Computed values

1. SiI₂ adsorbed on the Si-terminated (101̄1) surface of hexagonal MoSi₂: rev-vdW-DF2 (remark: this method missed its lab check on binding energies; the surface itself rearranges) harmonic free energy of adsorption at 10 Pa (200 °C) -1.31 eV, harmonic free energy of adsorption at 10 Pa (300 °C) -1.03 eV, harmonic free energy of adsorption at 10 Pa (400 °C) -0.76 eV
2. adsorbed WI₄ on W(110): optB88-vdW//rev-vdW-DF2 (remark: the same calculation in rev-vdW-DF2 missed its lab check on binding energies; some starts fell apart, so it may be short-lived) harmonic free energy of adsorption at 10 Pa (200 °C) -5.41 eV, harmonic free energy of adsorption at 10 Pa (300 °C) -5.11 eV, harmonic free energy of adsorption at 10 Pa (400 °C) -4.82 eV
3. WBr3 adsorbed on Si-terminated tetragonal WSi2(112): optB88-vdW//rev-vdW-DF2 (remark: the same calculation in rev-vdW-DF2 missed its lab check on binding energies) harmonic free energy of adsorption at 10 Pa (200 °C) -3.98 eV, harmonic free energy of adsorption at 10 Pa (300 °C) -3.69 eV, harmonic free energy of adsorption at 10 Pa (400 °C) -3.40 eV
4. AlBr₃ adsorbed on Al-terminated γ-TiAl(110): optB88-vdW//rev-vdW-DF2 (remark: the same calculation in rev-vdW-DF2 missed its lab check on binding energies) harmonic free energy of adsorption at 10 Pa (200 °C) -0.80 eV, harmonic free energy of adsorption at 10 Pa (300 °C) -0.54 eV, harmonic free energy of adsorption at 10 Pa (400 °C) -0.29 eV
5. Al(CH3)Cl2 adsorbed on Mo(111): rev-vdW-DF2 (remark: this method missed its lab check on binding energies) harmonic free energy of adsorption at 10 Pa (200 °C) -2.17 eV, harmonic free energy of adsorption at 10 Pa (300 °C) -1.89 eV, harmonic free energy of adsorption at 10 Pa (400 °C) -1.62 eV
6. Al(MeCp)(CH3)2 adsorbed on Al/Sc-terminated Al3Sc(111): r²SCAN+rVV10//rev-vdW-DF2 (remark: the same calculation in rev-vdW-DF2 missed its lab check on binding energies; some starts fell apart, so it may be short-lived) harmonic free energy of adsorption at 10 Pa (200 °C) -0.10 eV, harmonic free energy of adsorption at 10 Pa (300 °C) 0.20 eV, harmonic free energy of adsorption at 10 Pa (400 °C) 0.50 eV
7. SiCl₂–TiSi₂(131) adsorption system (Strukturbericht C54 substrate, Si/Ti termination, Miller indices in the a < b < c setting): optB88-vdW//rev-vdW-DF2 (remark: the same calculation in rev-vdW-DF2 missed its lab check on binding energies; some starts fell apart, so it may be short-lived) harmonic free energy of adsorption at 10 Pa (200 °C) -2.00 eV, harmonic free energy of adsorption at 10 Pa (300 °C) -1.74 eV, harmonic free energy of adsorption at 10 Pa (400 °C) -1.48 eV
8. adsorbed H₂O on Ru(101̄5): optB88-vdW//rev-vdW-DF2 (remark: the same calculation in rev-vdW-DF2 missed its lab check on binding energies) harmonic free energy of adsorption at 10 Pa (200 °C) 0.23 eV, harmonic free energy of adsorption at 10 Pa (300 °C) 0.44 eV, harmonic free energy of adsorption at 10 Pa (400 °C) 0.64 eV
9. HCHO adsorbed on Ni-terminated δ-Ni2Si(100) (axes b < a < c): optB88-vdW//rev-vdW-DF2 (remark: the same calculation in rev-vdW-DF2 missed its lab check on binding energies) harmonic free energy of adsorption at 10 Pa (200 °C) 0.18 eV, harmonic free energy of adsorption at 10 Pa (300 °C) 0.43 eV, harmonic free energy of adsorption at 10 Pa (400 °C) 0.68 eV
10. N₂* on Al-terminated RuAl(100): optB88-vdW//rev-vdW-DF2 (remark: the same calculation in rev-vdW-DF2 missed its lab check on binding energies) harmonic free energy of adsorption at 10 Pa (200 °C) 0.53 eV, harmonic free energy of adsorption at 10 Pa (300 °C) 0.79 eV, harmonic free energy of adsorption at 10 Pa (400 °C) 1.04 eV
11. HI(ads) on CoSi₂(110) with Co/Si termination: optB88-vdW//rev-vdW-DF2 (remark: the same calculation in rev-vdW-DF2 missed its lab check on binding energies; some starts fell apart, so it may be short-lived) harmonic free energy of adsorption at 10 Pa (200 °C) 0.49 eV, harmonic free energy of adsorption at 10 Pa (300 °C) 0.70 eV, harmonic free energy of adsorption at 10 Pa (400 °C) 0.91 eV
12. EtCpH adsorbed on Ni/Si-terminated NiSi(010) (axes b < a < c), EtCpH: 1-ethylcyclopentadiene: RPBE//rev-vdW-DF2 (remark: the same calculation in rev-vdW-DF2 missed its lab check on binding energies) harmonic free energy of adsorption at 10 Pa (200 °C) 0.63 eV, harmonic free energy of adsorption at 10 Pa (300 °C) 0.94 eV, harmonic free energy of adsorption at 10 Pa (400 °C) 1.24 eV